formula	symmetry	case	method	remark	formation energy [eV per atom]	measured
tetragonal Pt3Ir	#129	-	PET-OMat-S (machine-learned potential)	-	0.00	-
monoclinic Mg2SiO4	#12	-	r2SCAN	-	-2.86	Mg2SiO4 (forsterite, Pnma): formation enthalpy -2178 kJ/mol (298 K)
trigonal Ru2PtCoSi5	#156	-	r2SCAN+rVV10	-	-0.29	-
Nb2Cu3	I4/mmm	-	PET-OMat-S (machine-learned potential)	-	0.16	-
K2HgSe2	C2/m	-	PET-OMat-S (machine-learned potential)	-	-0.87	-
hexagonal PdBaO3	#194	-	r2SCAN	-	-1.64	-
monoclinic In3GaN2Sb2	#6	-	LDA	doubtful: it includes the strain energy of another functional's geometry	-0.04	-
hexagonal Bi2NiHf6	#189	-	r2SCAN	-	-0.31	-
hexagonal BaSi2	#191	-	PBEsol	-	-0.40	BaSi2 (Pnma): formation enthalpy -36.6 kcal/mol, or -0.529 eV/atom (298 K)
orthorhombic BiGaS4	#65	-	r2SCAN	-	-0.06	-
cubic PtRhMnMg	#216	-	r2SCAN	-	-0.66	-
orthorhombic FeScSi	#62	-	PET-OMat-S (machine-learned potential)	-	-0.69	-
tetragonal AlCo2Ta2As	#122	-	vdW-DF2	-	-0.42	-
monoclinic Sr2Ba2Mg2P2BiSb	#8	-	BLYP	doubtful: it includes the strain energy of another functional's geometry	-1.07	-
Cs4RbCuO2Se	P4/mmm	-	r2SCAN	-	-1.20	-
monoclinic Ta2HfSe4	#12	-	PET-OMat-S (machine-learned potential)	-	-0.87	-
monoclinic Pd3NiGe4	#6	-	SevenNet-l3i5 (machine-learned potential)	-	-0.41	-
trigonal NbTaN2	#156	-	PBEsol	-	-0.89	-
hexagonal Sn2AgNiU2	#187	-	PET-OMat-S (machine-learned potential)	-	-0.08	-
Pt2NiZn	Pmmm	spins ferromagnetic	PBEsol	-	-0.29	-
V3IrGaTe8	R3m	-	r2SCAN	doubtful: it includes the strain energy of another functional's geometry	-0.36	-
triclinic Ag2SrSiO3Se	#1	-	r2SCAN	-	-1.79	-
rock-salt GaP	Fm-3m	-	HSE06	doubtful: it includes the strain energy of another functional's geometry	0.01	GaP (F-43m): formation enthalpy -24 kcal/mol, or -0.52 eV/atom (298 K)
monoclinic Zn4CdMgP4	#12	-	MACE-MPA-0 (machine-learned potential)	-	-0.23	-